DFT results

GGA-PBEsol run on VMoNi12InGa (space group I4mm) finished: calculated energy band gap = 0.00 eV
HISS run on Sc6FeSe2 (space group P-62m) finished: calculated energy band gap = 0.00 eV
GGA-PBEsol run on tetragonal Cu₂CoBr₄ (space group I-42m) finished: calculated energy band gap = 0.39 eV
HSE06 hybrid DFT run on rhombohedral Sc₄RhNi₂ (space group R-3m), (0001) slab, 7.2 Å film finished: calculated energy band gap = 0.00 eV